First-principles data

Q: What does PBE0@PBE give for Zn3N2O8 (space group P21/c)?
A: The calculated bandgap is 5.92 eV.

Q: What does PBEsol give for C3MoN3Ta5 (space group P3m1)?
A: The calculated bandgap is 0.00 eV.